Crystal	Space group	Case	Theory	Remark	Result
monoclinic HfO2	P21/c	La on Hf's site next to Nb on Hf's site, charge +1, spin 1/2, about C1 symmetry, nucleus: La with 7 O at 2.30 to 2.42 Å, part of the defect, 4.38 Å from the atom with the most spin	HSE06	the isotropic part lacks core polarization	principal ¹³⁹La hyperfine value (smallest in size) 81.4 MHz; principal ¹³⁹La hyperfine value (middle in size) 82.1 MHz; principal ¹³⁹La hyperfine value (largest in size) 197 MHz
cubic OsAl	#221	freestanding [100]-oriented nanowire, 0.96 nm in diameter,, 16 atoms per unit cell, composition Al₈Os₈	RPBE on rescaled r²SCAN geometries	partly reconstructed from the ideal cut	density of states at the Fermi level 0.891 states/(eV atom)
hexagonal ruthenium (Ru)	#194	randomly distributed substitutional Ta on Ru sites, concentration of 3.1 per 100 host sites, no thermal vibrations, isotropic average	r²SCAN + Kubo-Greenwood on PBEsol geometries	-	residual resistivity 8.5 μΩ cm; residual resistivity per defect concentration 2.7 μΩ cm per % of sites
the reaction MoOCl4* → MoOCl3* + Cl* on Mo(321) precovered with 7.2 CO per nm²	-	1.11 nm² cell	optB88-vdW//rev-vdW-DF2	the same calculation in rev-vdW-DF2 missed its lab check on clean surfaces' barriers; the layer rearranges into a higher form than its reference, and a lower one may exist; it may split as it lands	activation barrier from the adsorbed reactant 0.38 eV
uncovered (0001) surface of the hexagonal phase of La₂O₃	-	ordered monolayer of the carboxylic acid C5H10O2 (R-COOH → RCOO* + H*, R = butyl, H* on a surface anion)	optB88-vdW on rev-vdW-DF2 geometries	this kind of calculation missed its lab check; at one density or more, includes a rearrangement of the surface	packing density with the lowest energy per molecule (out of 2.99, 3.74 and 4.99) 3.74 molecules/nm²
cubic ordered AlSb₀.₁₂₅As₀.₈₇₅	#216	As-site Ge, ordered alloy, 24g Wyckoff site, 4-fold Al coordination, average bond length 2.47 Å	r²SCAN with HSE06 band edges	this method missed its lab check	transition level above valence band (0/-1) 0.29 eV; transition level below conduction band (0/-1) 1.36 eV
bulkward diffusion of C at Ni(111) (ferromagnetic)	-	carbon at 2.1 atoms per nm², moving from its lowest energy minimum at depths up to 2.15 Å to its lowest at depths of 2.15 to 4.3 Å	BEEF-vdW + harmonic transition-state theory on rescaled rev-vdW-DF2 geometries and vibrations	the same calculation in rev-vdW-DF2 missed its lab check	log10 of the rate constant in s⁻¹ (200 °C) -9.4; log10 of the rate constant in s⁻¹ (300 °C) -5.5; log10 of the rate constant in s⁻¹ (400 °C) -2.7
H_i near the SiO₂/Si₀.₇₅Ge₀.₂₅(110) interface, Si₀.₇₅Ge₀.₂₅ coherently strained to Si	-	2.2 Å into Si₀.₇₅Ge₀.₂₅ from interface 1, Si coordination 2 (charge +1) and 1 (charge -1)	r2SCAN	one site in one model; shallow levels aren't counted	stable charge with the Fermi level at the VBM of Si0.75Ge0.25 1 e; stable charge with the Fermi level at the CBM of Si0.75Ge0.25 -1 e